Ca2ZrTiN4 [P2/m] by r2SCAN (remark: has imaginary modes; without LO-TO splitting) → top zone-centre optical mode 664 1/cm
CrAsS$_3$ [Pnma] by r2SCAN+rVV10 (remark: without LO-TO splitting) → top zone-centre optical mode 393 1/cm
Ca$_2$CdAs$_2$ [Cmc2$_1$] by r2SCAN+rVV10 (remark: without LO-TO splitting) → top zone-centre optical mode 249 1/cm
SrB$_2$S$_4$ [P2$_1$/c] by r2SCAN (remark: without LO-TO splitting) → top zone-centre optical mode 777 1/cm
C$_6$H$_8$MnN$_8$O$_4$ [Pnnm] by r2SCAN+rVV10 (remark: has imaginary modes; without LO-TO splitting) → top zone-centre optical mode 3442 1/cm
NiIrF$_6$ [R$\bar{3}$] by r2SCAN+U (remark: without LO-TO splitting) → top zone-centre optical mode 633 1/cm
BaCaZnSb$_2$ [Cmc2$_1$] by r2SCAN+rVV10 (remark: without LO-TO splitting) → top zone-centre optical mode 233 1/cm
Ba$_2$Mg$_{12}$Ge$_7$ [P$\bar{3}$] by r2SCAN (remark: has imaginary modes; without LO-TO splitting) → top zone-centre optical mode 311 1/cm
Ba$_2$Ag$_5$BiS$_6$ [C2/m] by r2SCAN (remark: has imaginary modes; without LO-TO splitting) → top zone-centre optical mode 321 1/cm
Bi$_3$ScS$_6$ [P2$_1$/m] by r2SCAN+rVV10 (remark: without LO-TO splitting) → top zone-centre optical mode 329 1/cm
Rb$_3$Au$_3$Sb$_2$ [R$\bar{3}$m] by r2SCAN+rVV10 (remark: without LO-TO splitting) → top zone-centre optical mode 188 1/cm
InTaO$_3$ [C2/m] by r2SCAN (remark: has imaginary modes; without LO-TO splitting) → top zone-centre optical mode 925 1/cm
orthorhombic Y$_2$TiO$_5$ by r2SCAN (remark: without LO-TO splitting) → top zone-centre optical mode 861 1/cm
MnPt3O8 [R-3m] by r2SCAN+rVV10 (remark: without LO-TO splitting) → top zone-centre optical mode 621 1/cm
Ti$_5$P$_3$ [P6$_3$/mcm] by r2SCAN (remark: without LO-TO splitting) → top zone-centre optical mode 427 1/cm
HfZrO4 [P-4m2] by r2SCAN (remark: without LO-TO splitting) → top zone-centre optical mode 660 1/cm
RuO2 [P21/c] by PBEsol+U (remark: without LO-TO splitting) → top zone-centre optical mode 749 1/cm [experiment: RuO2 (rutile, P42/mnm): highest zone-centre phonon 716 cm⁻¹ (single crystal, B2g, highest of Raman-active modes only, Raman scattering)]
HoPtSn [P-62m] by r2SCAN (remark: without LO-TO splitting) → top zone-centre optical mode 176 1/cm
CmHBr$_2$ [P6$_3$/mmc] by r2SCAN+rVV10 (remark: without LO-TO splitting) → top zone-centre optical mode 1114 1/cm
KPrTe$_4$ [P4/nbm] by r2SCAN+rVV10 (remark: without LO-TO splitting) → top zone-centre optical mode 181 1/cm
HoCoSi$_2$ [Cmcm] by r2SCAN (remark: without LO-TO splitting) → top zone-centre optical mode 445 1/cm
C$_8$H$_{10}$CoN$_4$O$_6$S$_2$ [P$\bar{1}$] by r2SCAN+rVV10 (remark: without LO-TO splitting) → top zone-centre optical mode 3494 1/cm
vaterite-type ErBO$_3$ [C2/c] by r2SCAN (remark: without LO-TO splitting) → top zone-centre optical mode 1220 1/cm
CsNiBr$_3$ [P6$_3$/mmc] by r2SCAN+U+rVV10 (remark: without LO-TO splitting) → top zone-centre optical mode 221 1/cm
LaGe$_3$ [R$\bar{3}$m] by r2SCAN (remark: has imaginary modes; without LO-TO splitting) → top zone-centre optical mode 218 1/cm
RbUO$_2$(NO$_3$)$_3$ [R$\bar{3}$c] by r2SCAN (remark: without LO-TO splitting) → top zone-centre optical mode 1574 1/cm
Ge$_3$Si$_2$O(PO$_4$)$_6$ [P$\bar{3}$1c] by r2SCAN (remark: without LO-TO splitting) → top zone-centre optical mode 1299 1/cm
BiMgTeO$_6$ [P$\bar{3}$1c] by r2SCAN (remark: has imaginary modes; without LO-TO splitting) → top zone-centre optical mode 677 1/cm
SnB$_5$O$_7$F$_3$ [Cmc2$_1$] by r2SCAN (remark: without LO-TO splitting) → top zone-centre optical mode 1478 1/cm
FeHfF6 [Immm] by PBEsol+U (remark: without LO-TO splitting) → top zone-centre optical mode 654 1/cm
O3-NaScO$_2$ by r2SCAN (remark: without LO-TO splitting) → top zone-centre optical mode 542 1/cm
CoCrF$_6$ [P$\bar{1}$] by r2SCAN+U (remark: without LO-TO splitting) → top zone-centre optical mode 591 1/cm